[DFT-r2SCAN] Hf2OsZn intermetallic (No. 225): average volume per atom = 17.5 Å³ per atom
[r²SCAN+rVV10 with HSE06 band edges] Co2FeAl(111) [Fm-3m]/MgCl2(0001) [P-3m1] (remark: this method failed a lab check: a barrier's change between two metals on one substrate): n-SBH = 1.28 eV, p-SBH = 5.72 eV
[r²SCAN+rVV10] Ag(110) [Fm-3m]/Ag4SiO4(111) [P42/n] junction (remark: this method failed a lab check: work of separation): separation work = 1.53 J/m²
[HSE06 with r²SCAN's spin-orbit shift] 1L-SiH/1L-InSe: calculated energy gap of the bottom layer = 2.39 eV, calculated energy gap of the top layer = 2.91 eV
[r²SCAN+rVV10] Y2C(10-14) [R-3m]/BaNb7O9(001) [P4/mmm] junction: separation work = 1.84 J/m², shortest interatomic distance across the interface = 2.25 Å, contact potential = -0.140 eV
[r²SCAN+rVV10] ThGe(100) [Fm-3m]/TiSi2(111) [Fddd] junction: separation work = 1.91 J/m², shortest interatomic distance across the interface = 2.36 Å, contact potential = -0.616 eV
[r²SCAN+rVV10] Pmmn Ag3Sn(100) on Fm-3m Cu(100), fit 2: separation work = 2.58 J/m², shortest interatomic distance across the interface = 2.60 Å, contact potential = -0.102 eV
[r²SCAN+rVV10 with HSE06 band edges] RhTe2 contact to monolayer Sb2Te3 (remark: this method failed a lab check: a barrier's change between two contacts, against spectra): n-SBH = 0.255 eV, p-SBH = 0.479 eV
[r²SCAN+rVV10] Ba2ZrS4(001) [I4/mmm]/ZnTiO3(10-14) [R-3] junction: separation work = 0.817 J/m², shortest interatomic distance across the interface = 2.34 Å, interface dipole Δ = -1.29 eV
[r²SCAN+rVV10] InGaSb2(100) [P-4m2] [zincblende (110)]/SiC2N4(100) [Pn-3m] junction: shortest interatomic distance across the interface = 1.88 Å
[r²SCAN+rVV10 with HSE06 band edges] film of BaF2(110) [Fm-3m] on PbSe(110) [Fm-3m], fit 2: Ev(film) - Ev(substrate) = -4.63 eV, Ec(film) - Ec(substrate) = 3.89 eV
[r²SCAN+rVV10] TaSi2(0001) [P6422]/InSe(0001) [P-6m2] junction (remark: this method failed a lab check: work of separation): separation work = 0.618 J/m²